Simulation summary

1. VO(OiPr)3 adsorbed on bare Cu(111), adsorbed as the whole molecule, 0.67 per square nanometre: r2SCAN+rVV10 distortion energy of the surface on adsorption 0.11 eV, E(adsorbate in adsorbed geometry) − E(relaxed free adsorbate) 0.07 eV, ΔE_int of the deformed adsorbate and slab -1.97 eV, E_ads,nl (nonlocal dispersion part of the adsorption energy) -1.02 eV
2. Sr2TiO4 in the Ruddlesden-Popper structure, (001) film at +2% biaxial strain, space group Fmm2, the ideal Ruddlesden-Popper cell's axes a ≤ b, single domain at 0 K and fixed strain: GGA-PBEsol (remark: the same calculation in r2SCAN+rVV10 missed its lab check; functionals disagree on whether it's polar; the cell is polar, so this may be a frozen ferroelectric's response) min. principal dielectric constant (static) 17.9, intermediate principal component of the diagonalized static dielectric tensor 244, ε_static (largest eigenvalue) 580
3. pristine Ru(0001), reaction HfCl4 → HfCl3* + Cl* at a full inhibitor layer of thiophene (bound by thiophene → C4H4S*; 2.5 per nm²), less one molecule per cell,, supercell area of 1.57 nm²: rev-vdW-DF2//r2SCAN+rVV10 (remark: not checked against measurements; an unconfirmed saddle) E_TS relative to the separated reactants -1.94 eV, E_TS(inhibited) − E_TS(uninhibited), each at its best site 0.38 eV
4. Ge (space group Fd-3m), recoiling Ge atom, bonded to 4 Ge, 144-atom cell at 0 K, kicked along [0.69 1 -0.38], 54° from pointing at a bonded neighbour, on a line that passes 1.3 Å from the Ge atom 4.5 Å ahead, one trajectory after a recoil of 27.1 eV: r2SCAN molecular dynamics (remark: may depend on the cell's size, as an interstitial ended nearer an image of its vacancy) residual Ge vacancy count 1, number of displaced atoms remaining (interstitial, off-site or antisite) 1, like-atom replacement count 4, final displacement of the primary knock-on atom 7.2 Å
5. Pca2_1 HfO2 (010) slab in vacuum (2 cation layers), polar c axis, coverage of 2 H2O per 26 Å² on each face: r2SCAN+rVV10 (remark: not checked against measurements) average bond length of 4-fold coordinated surface O 2.16 Å, average Bader charge of surface O_4c -1.33 e, mean cation–OH bond distance for 1-fold coordinated OH at the surface 1.99 Å, average Bader charge on surface OH species coordinated to 1 metal atom -0.66 e, mean surface M–(μ_2-OH) distance 2.15 Å, ⟨q_Bader⟩ of μ_2-OH at the surface -0.67 e
6. low-density non-crystalline InGaZnO4 (mass density 5.53 g/cm³), O atom (bonded to 1 In and 2 Ga; 3.15 Å from the defect) at an O vacancy (charge +2; the missing O was bonded to 2 In and 1 Ga; nearest metals In at 2.5 Å, Ga at 3.0 Å, In at 3.0 Å, Zn at 3.1 Å and In at 3.3 Å): r²SCAN (remark: not checked against measurements; a learned potential made the glass; without the cell's charged background, about 0.2 eV higher per unit of positive charge; with the core hole its sign may differ) ΔE_B(O 1s, initial state) with respect to the pristine-film O average -0.04 eV, change in the atom's initial-state O 1s binding energy on introducing the defect -0.13 eV
7. amorphous oxide with a metal composition of In:Ga:Zn = 3:2:1, O atom (bonded to 3 In and 1 Ga; 2.72 Å from the defect) at an O vacancy (charge 0; the missing O was bonded to 2 In and 2 Ga; nearest metals In at 1.9 Å, Ga at 2.2 Å, In at 2.3 Å, Ga at 2.4 Å and In at 2.9 Å): r²SCAN (remark: not checked against measurements; a learned potential made the glass; with the core hole its sign may differ) ΔE_B(O 1s, initial state) with respect to the pristine-film O average 0.78 eV, change in the atom's initial-state O 1s binding energy on introducing the defect 0.11 eV
8. gas-phase dissociation nPr → C2H5 + CH2, parent molecule: propyl radical: PBE0-D3(BJ)//ωB97X-D3(BJ) (remark: not checked against measurements) BDE(0 K) 4.14 eV
9. the reaction MoOCl4(g) + 2 NH3(g) → Mo(s) + N2(g) + 4 HCl(g) + H2O(g): rev-vdW-DF2 (remark: this method missed its lab check, putting depositions too far uphill) reaction energy (electronic) 2.48 eV, free energy of reaction, ΔG_r, at 200 °C and a partial pressure of 1 bar for each gas 0.13 eV, free energy of reaction, ΔG_r, at 300 °C and a partial pressure of 1 bar for each gas -0.27 eV, free energy of reaction, ΔG_r, at 400 °C and a partial pressure of 1 bar for each gas -0.67 eV
10. α-cristobalite SiO2(101) surface with a single-silanol density of 4.9 nm⁻², reaction O-SiPh(OMe)2* + H2O → O-Si(OH)(OMe)2* + C6H6 (co-reactant's ligand exchange; following O-H* + SiPh(OMe)3 → O-SiPh(OMe)2* + MeOH; the grafted Si is bonded to one O of the surface), surface supercell of 1.63 nm²: r2SCAN+rVV10 ZPE correction to the activation barrier, relative to the adsorbed state -0.14 eV, zero-point energy correction to the transition-state energy relative to the separated reactants -0.02 eV, ZPE(adsorbed state before reaction) − ZPE(separated reactants) 0.12 eV, ZPE(separated products) − ZPE(separated reactants) 0.07 eV
11. gas-phase dissociative electron attachment e⁻ + SiI(NMe2)2 → Si(NMe2)2 + I⁻: B2GP-PLYP-D3(BJ)//ωB97X-D3(BJ) (remark: not checked against measurements) thermodynamic threshold energy at 0 K -1.36 eV
12. clean NiAl(110), surface Ni atom (bonded to 6 Al and 4 Ni, and to Cl of the adsorbate; 0.1 Å below the adsorbate-free surface's top heavy atom) beside reacted SiMe2Cl2 (split into C2H6ClSi (on Al and Ni) and Cl (on Al and Ni)), θ = 1.08 nm⁻²: PBEsol ΔSCF on r2SCAN+rVV10 geometries (remark: its lab check passed, but had no case like this; other products may be lower) binding energy of the Ni 2p3/2 photoemission line (zero at the Fermi level, calibrated using one measured line) 852.50 eV, XPS chemical shift of Ni 2p3/2 from the substrate component -0.37 eV
13. TiN(111), with a full layer of F in the places of the next N, butanethiol adsorbed, 0.93 nm² cell: rev-vdW-DF2//r2SCAN+rVV10 (remark: not checked against measurements) non-dissociative adsorption energy (negative if bound) -0.38 eV
14. porous OSG (SiCOH) with CH3/Si = 2/3 (Si27C18O45H54 cell), reaction Si-O + H2 → Si-H + H-O of one molecule with one Si-O bond, attack on Si bonded to 3 O and 1 C, cleaving one typical 1.62 Å bond to O that bridges 2 Si at 139°: PBE0-D3(BJ) on r2SCAN+rVV10 geometries (remark: the glass is a bond-switching model) calculated band gap at Γ of the host cell before the molecule is added 7.77 eV, calculated band gap E_g of the simulation cell (Γ point, pre-reactive complex) 7.80 eV, calculated zone-center band gap of the transition-state supercell 6.24 eV, calculated E_g(Γ) of the product cell 7.61 eV
15. amorphous MoO3 with 4.1 OH/nm² (model of the native oxide on Mo), reaction Ru(C6H6)(chd) → C12H13Ru* + H* (by C-H scission; Ru(C6H6)(chd) = (benzene)(1,3-cyclohexadiene)ruthenium), supercell area of 1.46 nm²: r2SCAN+rVV10 (remark: its electronic state is in doubt; one patch of a glass that a learned potential made) lower bound on the saddle-point imaginary frequency 1283 cm^-1
16. hydrogenated amorphous silicon carbide (SiC:H) with 42% H (modelled as Si40C44H60), reaction Si-CH3 + H2 → Si-H + CH4 of one molecule with one Si-CH3 bond, at one 1.89 Å bond picked for a low transition state, with the attacked Si bonded to 3 C and 1 Si, and the leaving C to 3 H and 1 Si at angles of 107°, 107° and 119° to the bond, with the molecule beside it, before it reacts: r2SCAN+rVV10 (remark: the glass is a bond-switching model) separation between the Si under attack and the departing C 1.89 Å, distance between the attacked Si and the attacking H of the molecule 2.34 Å, interatomic distance between the reacting molecule's attacking H and the migrating H 0.75 Å, r(leaving C···transferred H) 2.82 Å
17. gas-phase dissociative electron attachment e⁻ + NEt2 → NEt + C2H5⁻, parent molecule: diethylaminyl radical: CCSD(T)//ωB97X-D3(BJ) (remark: not checked against measurements) thermodynamic threshold energy at 0 K 3.35 eV
18. gas-phase reaction BiH2(OSiMe3) → BiH2 + OSiMe3: a collision-limit estimate on ωB97M-V//PBE0-D3(BJ) (remark: not checked against measurements) upper limit of log10 k∞ (k∞ in s⁻¹) at 200 °C -13.9, upper limit of log10 k∞ (k∞ in s⁻¹) at 300 °C -8.2, upper limit of log10 k∞ (k∞ in s⁻¹) at 400 °C -4.3
19. α-Al2O3 (space group R-3c), C on Al's site next to Si on Al's site, charge +2, C3 symmetry: r²SCAN mean C–O distance over 3 neighbors of the defect C atom in a 80-site cell with one k-point 1.299 Å, mean Si–O distance over 3 neighbors of the defect Si atom in a 80-site cell with one k-point 1.774 Å, net μ_spin 0 Bohr magnetons
20. Ta in place of one Si atom in the top plane of the Si-terminated NbSi2(10-12) surface: r2SCAN+rVV10 on rescaled rev-vdW-DF2 geometries (remark: the same calculation in rev-vdW-DF2 missed its lab check on pure metals) formation energy of substitutional Ta on the Si site (referenced to the elemental solids) 2.33 eV, E_seg (vs. equivalent site 4.1 Å deep, negative when this site is preferred) 0.50 eV
21. gas-phase dissociative electron attachment e⁻ + BH3(SMe2) → BH2(SMe2) + H⁻: B2GP-PLYP-D3(BJ)//ωB97X-D3(BJ) (remark: not checked against measurements) thermodynamic threshold energy at 0 K 3.43 eV
22. β-silicon nitride (space group P6_3/m, hexagonal), O in an interstitial position adjacent to a Si antisite on the N site, N site (3 × Si, 1.73–1.74 Å), q = -1: r²SCAN (remark: such values missed their lab check) initial-state E_B(defective) − E_B(pristine) for N 1s, averaged over 2 atoms 2.6 Å from the defect center -1.06 eV, initial-state E_B(defective) − E_B(pristine) for N 1s, averaged over 2 atoms 3.0 Å from the defect center -0.41 eV, initial-state N 1s core-level shift ΔE_B with respect to the perfect crystal for the atom at 3.2 Å from the defect centre -0.90 eV, nitrogen 1s initial-state chemical shift in binding energy, referenced to the perfect lattice and averaged over the 2 atoms in the lower-valued of 2 distinct sets lying 3.3 Å from the centre of the defect -0.52 eV, initial-state ΔE_B(N 1s) w.r.t. perfect crystal (one atom at r = 3.3 Å from defect center, higher-valued of 2 site types at this r) -0.36 eV, initial-state N 1s core-level shift ΔE_B with respect to the perfect crystal for the atom at 4.1 Å from the defect centre -0.96 eV
23. MgO (magnesium oxide) (space group Fm-3m, cubic), C at the O position, defect conc. 1E20/cm³, zero charge, 2 unpaired e⁻: r2SCAN + T-matrix and Boltzmann transport (remark: this method missed its lab check; leaves out scattering by the defect's spin or reorientation; the change in the bonds probably reaches beyond the atoms calculated) drop in κ_lat at T = 300 K 16 %, increase in thermal resistivity at 300 K 3.7 m K/kW
24. SiO2 film on a relaxed Si0.5Ge0.5(001) substrate, Si atom (bonded to 4 O at 1.59 to 1.62 Å; 5.9 Å into the amorphous SiO2 from the interface) in a stack: PBEsol ΔSCF on HSE06 geometries (remark: atoms' shifts narrowly missed their lab check; one small model of the interface; the alloy is an ordered stand-in; the frozen core made Si's shifts 12% too large in test molecules; includes this model's interface dipole) ΔE_B(Si 2p) referenced to the average line position inside the Si0.5Ge0.5 3.71 eV, initial-state component of the silicon 2p chemical shift from the mean peak position inside the Si0.5Ge0.5 1.22 eV, final-state screening component of the Si 2p XPS shift from the mean line in the bulk-like region of the Si0.5Ge0.5 2.49 eV
25. Hf(N(CH3)2)2(NH3)Cp adsorbed on Hf/N-terminated HfN(100): rev-vdW-DF2 (remark: the program warned about an electronic state) maximum Hf–C bond distance in the adsorbate 2.67 Å, r_max(C–C), adsorbate-internal bonds 1.53 Å
26. a regular Si-Si bond near the interface of SiO2 on Si0.75Ge0.25(001) strained to Si, 1.6 Å into the Si0.75Ge0.25 from interface 1, total charge 0, reaction: Si-Si + H2 → Si-H + H-Si: r²SCAN (remark: one path at one site in one model; not checked against measurements) ΔE_TS vs. neutral site + H2(g) 2.35 eV, E_FS − E(site⁰) − E(H2, gas) 0.77 eV
27. the aqueous cleavage of the Si-Si bond of SiF3-SiH3 (a cluster model of silicon) by water, 3 further explicit waters, in pure water, associative path: LC-ωPBE-D3(BJ)/SMD//B3LYP-D4 (remark: this method missed its lab check) effective activation Gibbs energy at 25 °C (maximum rise above the lowest preceding minimum, reactants included) 112.7 kJ mol⁻¹, log10 of the pseudo-first-order Eyring rate constant per bond in s⁻¹ at 25 °C in pure water -7.0
28. clean C54 TiSi2(001) surface, surface Ti atom (bonded to 8 Si, and to Cl of the adsorbate; level with the adsorbate-free surface's top heavy atom; one of 2 alike) beside intact adsorbed SiHCl3, θ = 0.64 nm⁻²: RPBE ΔSCF on r2SCAN+rVV10 geometries (remark: its lab check passed, but had no case like this; the thin slab distorts; the surface is metastable, as it has a lower form; its calibration, in a metal, may not carry over; at best metastable, as a reacted form is lower) binding energy of the Ti 2p3/2 photoemission line (zero at the Fermi level, calibrated using one measured line) 453.85 eV
29. OH/H2O-terminated GaN(0001) (3:1, one ligand on every top Ga) after OH-to-Br exchange at 1.0 sites/nm², cell area 1.05 nm²: r2SCAN+rVV10 (remark: the polar slab has an unscreened field; the starting surface has a lower form) back bonds broken per computational cell 0.0
30. amorphous oxide with a metal composition of In:Ga:Zn = 5:1:3, Zn atom (bonded to 5 O; 3.13 Å from the defect) at interstitial H (charge -1; as H on metal; nearest metals Zn at 1.7 Å, In at 1.9 Å, In at 2.9 Å, Zn at 3.1 Å and In at 3.5 Å): r²SCAN (remark: such values missed their lab check; a learned potential made the glass; usually not the lowest form at this charge; includes a lasting rearrangement of the glass) C_Q(⁶⁷Zn) 25.2 MHz, quadrupolar asymmetry parameter η_Q 0.23
31. Si2N2O (disilicon dinitride oxide) (space group Cmc2_1, orthorhombic), H in an interstitial position adjacent to B at the Si position, charge +1, spin 1/2, about C1 symmetry, nucleus: B with 1 O at 1.43 Å and 3 N at 1.52 to 1.70 Å, part of the defect, 1.64 Å from the atom with the most spin: r2SCAN on HSE06 geometries (remark: in a test radical the isotropic part was over 25% off the all-electron value) isotropic ¹¹B hyperfine coupling constant -16.9 MHz, ¹¹B anisotropic hyperfine constant b (A∥ = a + 2b) 1.45 MHz
32. wurtzite Ga0.75Sc0.25N with In on 4.17% of the cation sites, stress-free, one quasi-random Ga34Sc12In2N48 cell: LDA (remark: not checked against measurements) cell length a 3.252 Å, lattice parameter c 5.173 Å